Compound & Symmetry & Method & Result \\
\hline
TiCd$_3$ & P6$_3$/mmc & r²SCAN & theoretical density 7.91 g/cc; E$_{hull}$ (compound itself excluded from the hull) 66 meV/atom; E$_{coh}$ 1.94 eV atom⁻¹; N(E$_F$) 0.45 per eV per atom \\
NaNb4C2N3 & R-3m & r²SCAN & theoretical density 6.69 g/cc; E$_{hull}$ (compound itself excluded from the hull) 64 meV/atom; E$_{coh}$ 6.51 eV atom⁻¹; N(E$_F$) 0.24 per eV per atom \\
Gd$_8$Hf$_8$O$_{27}$ & P-4m2 & r²SCAN & theoretical density 8.87 g/cc; E$_{hull}$ (compound itself excluded from the hull) 39 meV/atom; E$_{coh}$ 7.43 eV atom⁻¹ \\
GdHf$_6$NbO$_{16}$ & P1 & r²SCAN & theoretical density 9.48 g/cc; E$_{hull}$ (compound itself excluded from the hull) 50 meV/atom; E$_{coh}$ 7.57 eV atom⁻¹ \\